Computed values

- La-doped HfO2/SiO2 dielectric stack on the (001) surface of silicon, Si atom (bonded to 1 P at 2.33 Å and 3 Si at 2.35 to 2.37 Å; bonded to the added P; 1.8 Å into the Si from the Si/SiO2 interface at the channel's lower face) at a Si dangling bond (backed by two Si and one O) with P in place of the Si (charge 0; 0.3 Å into the Si from the Si/SiO2 interface at the channel's lower face) in a stack: PBEsol ΔSCF on HSE06 geometries (remark: atoms' shifts narrowly missed their lab check; one small model of the interface; the frozen core made Si's shifts 12% too large in test molecules) BE(Si 2p) − mean BE(Si 2p inside defect-free Si) 0.02 eV, initial-state contribution to the Si 2p core-level shift relative to the mean line position inside the defect-free Si -0.07 eV, final-state component of the Si 2p CLS (vs. defect-free Si interior average) 0.09 eV